First-principles data

| Crystal | Space group | System | Theory | Remark | Result |
|---|---|---|---|---|---|
| alpha-quartz silica | - | complex formed by a N dopant on an O site and a P dopant on a Si site (N_O–P_Si), charge +1, spin 1/2, about C1 symmetry, nucleus: N with 1 P at 1.62 Å and 1 Si at 1.75 Å, part of the defect and with the most spin | DD-PBE0 on HSE06 geometries | - | ¹⁴N Fermi contact hyperfine constant 31.0 MHz; ¹⁴N dipolar HFCC A_dip (A∥ = A_iso + 2A_dip) 40.9 MHz; Voronoi spin population of the atom 0.880 electrons |
| zinc oxide | - | complex formed by a N dopant on an O site and a Zn vacancy defect (N_O–Vac_Zn), charge +1, spin 1, about C1 symmetry, nucleus: N with 1 O at 1.24 Å and 3 Zn at 2.14 to 2.19 Å, part of the defect and with the most spin | r2SCAN on HSE06 geometries | in a test radical the isotropic part was over 25% off the all-electron value | ¹⁴N Fermi contact hyperfine constant 23.4 MHz; ¹⁴N dipolar HFCC A_dip (A∥ = A_iso + 2A_dip) -11.9 MHz |
| beta-silicon nitride | P63/m | Ti at an interstitial site (Ti_i), charge +2, spin 1, about S6 symmetry, nucleus: N with 3 Si at 1.77 to 1.78 Å and 1 Ti at 2.39 Å, 2.39 Å from the atom with the most spin, mean of 6 alike | hybrid DFT (HSE06) | - | ¹⁴N Fermi contact hyperfine constant -0.68 MHz; ¹⁴N dipolar HFCC A_dip (A∥ = A_iso + 2A_dip) -0.15 MHz; C_Q(¹⁴N) -1.43 MHz; nuclear quadrupole coupling asymmetry η 0.18; Voronoi spin population of the atom 0.011 electrons; site-projected net spin of s character (PAW sphere) -0.001 electrons |
| h-boron nitride | - | B vacancy defect (Vac_B), at the measured lattice, charge -2, spin 1/2, about Cs symmetry, nucleus: N with 3 B at 1.43 to 1.47 Å, 2.47 Å from the atom with the most spin, mean of 2 alike | DD-PBE0 on HSE06 geometries | - | ¹⁴N Fermi contact hyperfine constant 7.42 MHz; ¹⁴N dipolar HFCC A_dip (A∥ = A_iso + 2A_dip) 1.19 MHz; C_Q(¹⁴N) -0.07 MHz; Voronoi spin population of the atom 0.018 electrons |
| zinc-blende SiGe | - | N dopant on a Si site (N_Si), an ordered alloy, charge 0, spin 1/2, about Td symmetry, nucleus: N with 4 Ge at 2.11 to 2.13 Å, part of the defect, 2.11 Å from the atom with the most spin | hybrid DFT (HSE06) | - | ¹⁴N Fermi contact hyperfine constant 221 MHz; ¹⁴N dipolar HFCC A_dip (A∥ = A_iso + 2A_dip) 0.00 MHz; C_Q(¹⁴N) 0.00 MHz; Voronoi spin population of the atom 0.078 electrons; site-projected net spin of s character (PAW sphere) 0.066 electrons; p-orbital spin population in the atom's PAW sphere -0.013 electrons |
| gallium nitride | - | complex formed by F at an interstitial site and H at an interstitial site (F_i–H_i), charge +1, spin 1/2, about C1 symmetry, nucleus: N with 1 H at 1.02 Å and 2 Ga at 1.89 to 1.90 Å, with the most spin | r2SCAN on HSE06 geometries | a lower, rearranged state exists; in a test radical the isotropic part was over 25% off the all-electron value | ¹⁴N Fermi contact hyperfine constant 59.9 MHz; ¹⁴N dipolar HFCC A_dip (A∥ = A_iso + 2A_dip) 40.8 MHz |
| α-Al2O3 | R-3c | N on O's site next to N on O's site, charge -1, spin 1/2, about C1 symmetry, nucleus: N with 4 Al at 1.87 to 1.99 Å, part of the defect and with the most spin | DD-PBE0 on HSE06 geometries | - | ¹⁴N Fermi contact hyperfine constant 23.3 MHz; ¹⁴N dipolar HFCC A_dip (A∥ = A_iso + 2A_dip) 32.2 MHz; C_Q(¹⁴N) 4.80 MHz; Voronoi spin population of the atom 0.660 electrons |
| wurtzite AlN | P63mc | vacancy of N next to interstitial H, charge -1, spin 1/2, about C1 symmetry, nucleus: N with 4 Al at 1.87 to 1.92 Å, 4.8 Å from the atom with the most spin | r2SCAN on HSE06 geometries | in a test radical the isotropic part was over 25% off the all-electron value | ¹⁴N Fermi contact hyperfine constant 25.0 MHz; ¹⁴N dipolar HFCC A_dip (A∥ = A_iso + 2A_dip) 2.05 MHz |
| 4H-silicon carbide | - | complex formed by a N dopant on a C site and H at an interstitial site (N_C–H_i), 4H polytype, charge +1, spin 1/2, on the quasi-cubic site of C, about Cs symmetry, nucleus: N with 4 Si at 1.89 to 1.92 Å, part of the defect, 2.3 Å from the atom with the most spin | PBEsol on HSE06 geometries | this charge is never the stable one | ¹⁴N Fermi contact hyperfine constant 8.23 MHz; ¹⁴N dipolar HFCC A_dip (A∥ = A_iso + 2A_dip) 1.02 MHz; C_Q(¹⁴N) -0.14 MHz; Voronoi spin population of the atom 0.021 electrons |
| sinoite (disilicon dinitride oxide) | - | B dopant on a Si site (B_Si), charge +1, spin 1, about C1 symmetry, nucleus: N with 1 B at 1.63 Å and 2 Si at 1.82 Å, with the most spin | PBEsol on HSE06 geometries | - | ¹⁴N Fermi contact hyperfine constant 8.56 MHz; ¹⁴N dipolar HFCC A_dip (A∥ = A_iso + 2A_dip) 13.2 MHz; C_Q(¹⁴N) 1.81 MHz; Voronoi spin population of the atom 0.566 electrons |
| monoclinic HfO2 | P21/c | interstitial N next to interstitial N, charge +1, spin 1/2, about C1 symmetry, nucleus: N with 1 N at 1.31 Å, 1 O at 1.38 Å and 3 Hf at 2.12 to 2.87 Å, part of the defect and with the most spin | hybrid DFT (HSE06) | this charge is never the stable one | ¹⁴N Fermi contact hyperfine constant 65.0 MHz; ¹⁴N dipolar HFCC A_dip (A∥ = A_iso + 2A_dip) 23.1 MHz; C_Q(¹⁴N) 5.39 MHz; nuclear quadrupole coupling asymmetry η 0.48; Voronoi spin population of the atom 0.382 electrons; site-projected net spin of s character (PAW sphere) 0.025 electrons |